DFT (PBEsol) run on Mg3Y3PdGa2 (P31m, trigonal), neutral point defect Mg_Ga, 27-atom cell, μ_i = μ_i(pure element) finished: formation enthalpy = 1.90 eV
mBEEF run on CsMg2Zn2As3 (Pmmm, orthorhombic), neutral point defect As_i, 32-atom cell, μ_i = μ_i(pure element) (remark: doubtful: it includes the strain energy of another functional's geometry) finished: formation enthalpy = 2.05 eV
hybrid DFT (HSE06) run on Sn3GeSi12 (Cm, monoclinic), neutral point defect Va_Sn (next to 3 Si and 1 Sn), 32-atom cell, μ_i = μ_i(pure element) (remark: doubtful: it includes the strain energy of another functional's geometry) finished: formation enthalpy = 0.81 eV
r2SCAN+SOC run on Zr5Ru (P4/mmm), neutral Zr vacancy (site 2 of 3), 24-atom cell, Zr-rich finished: formation enthalpy = 3.18 eV
DFT (r2SCAN) run on Zr2TiGe2 (P4/mbm), neutral Zr vacancy, 30-atom cell, from the pure elements finished: formation enthalpy = 3.62 eV
mBEEF run on ScZr4Se8 (R-3m), neutral Zr-on-Se antisite (4-fold site), 26-atom cell, from the pure elements (remark: doubtful: it includes the strain energy of another functional's geometry) finished: formation enthalpy = 3.68 eV
DFT (r2SCAN) run on Sr5Al6 (P-6m2, hexagonal), neutral point defect Va_Sr (5-fold site), supercell size: 33 atoms, chemical potential limit: Al-rich finished: formation enthalpy = 1.79 eV
r2SCAN+D4 run on GaAl3PAs3 (P3m1), neutral As vacancy (next to 3 Al and 1 Ga), 32-atom cell, from the pure elements finished: formation enthalpy = 4.27 eV
rVV10 run on TiPtS2Se2 (Pm, monoclinic), neutral point defect Va_Pt, 24-atom cell, μ_i = μ_i(pure element) finished: formation enthalpy = 2.07 eV
hybrid DFT (HSE06) run on La14InSn (P4/mmm, tetragonal), neutral point defect Va_La (site 2 of 5), 32-atom cell, μ_i = μ_i(pure element) (remark: doubtful: it includes the strain energy of another functional's geometry) finished: formation enthalpy = 1.35 eV
PET-OMat-S (machine-learned potential) run on Rb2MoBr5I (I4mm), neutral I-on-Br antisite (5-fold site), 36-atom cell, from the pure elements finished: formation enthalpy = 0.56 eV
hybrid DFT (HSE06) run on MnGa2S3Te (P1, triclinic), neutral point defect Ga_Te, 35-atom cell, μ_i = μ_i(pure element) (remark: doubtful: it includes the strain energy of another functional's geometry) finished: formation enthalpy = 2.22 eV
PET-MAD-S 1.6 (machine-learned potential) run on Ba5BiAs2 (I4/mcm, tetragonal), neutral point defect Va_Bi, 32-atom cell, μ_i = μ_i(pure element) finished: formation enthalpy = 3.97 eV
DFT (r2SCAN) run on Mg2ZnO3 (Cmmm, orthorhombic), neutral point defect Va_Mg (site 3 of 3), 48-atom cell, μ_i = μ_i(pure element) finished: formation enthalpy = 7.87 eV
DFT (PBEsol) run on Co3Pd (P4/mmm, tetragonal), neutral point defect O_i, supercell size: 32 atoms, chemical potential limit: Co-rich finished: formation enthalpy = 2.30 eV
MACE-MPA-0 (machine-learned potential) run on TbAg2Si2 (I4/mmm, tetragonal), neutral point defect Va_Tb, 25-atom cell, μ_i = μ_i(pure element) finished: formation enthalpy = 3.93 eV
DFT (PBEsol) run on K2NaAg3C6N6 (P-31m), neutral Ag vacancy, 36-atom cell, from the pure elements finished: formation enthalpy = 1.98 eV
hybrid DFT (HSE06) run on ThRuSi3 (I4mm), neutral Si vacancy (5-fold site), 25-atom cell, from the pure elements (remark: doubtful: it includes the strain energy of another functional's geometry) finished: formation enthalpy = 1.89 eV
AM05 run on CaPd4Al6 (P-6m2, hexagonal), neutral point defect Pd_i, 33-atom cell, μ_i = μ_i(pure element) (remark: doubtful: it includes the strain energy of another functional's geometry) finished: formation enthalpy = 0.22 eV
hybrid DFT (HSE06) run on CoNiInSb (Pmma), neutral In-on-Sb antisite, 32-atom cell, from the pure elements (remark: doubtful: it includes the strain energy of another functional's geometry) finished: formation enthalpy = 0.41 eV
vdW-DF-C09 run on Pt5Pd3 (R-3m, rhombohedral), neutral point defect Va_Pd, supercell size: 32 atoms, chemical potential limit: Pd-rich (remark: doubtful: it includes the strain energy of another functional's geometry) finished: formation enthalpy = 1.53 eV
DFT (LDA) run on CdZn3S3Se (Pmm2, orthorhombic), neutral point defect Va_Zn (site 3 of 3), 32-atom cell, μ_i = μ_i(pure element) (remark: doubtful: it includes the strain energy of another functional's geometry) finished: formation enthalpy = 4.14 eV
DFT (r2SCAN) run on Cr6AlP (Pm-3, cubic), neutral point defect Va_Al, 32-atom cell, μ_i = μ_i(pure element) finished: formation enthalpy = 2.96 eV
PET-OMAD-S (machine-learned potential) run on Ga3Al3P5Sb (P3m1, trigonal), neutral point defect Al_Ga (site 2 of 3), 36-atom cell, μ_i = μ_i(pure element) finished: formation enthalpy = -0.01 eV